r²SCAN predicts that tetragonal LaAu5 [P4/mmm] has an E_f of -0.37 eV/atom.
r²SCAN gives trigonal MgLaAu2Zn2 [P-3m1] an E_f of -0.61 eV/atom.
HSE06+D3(BJ) predicts that ZrTiPtS6 [P3m1] has an E_f of -1.31 eV/atom.
GGA-PBEsol gives CsInBr2 [C2/c] an E_f of -1.29 eV/atom.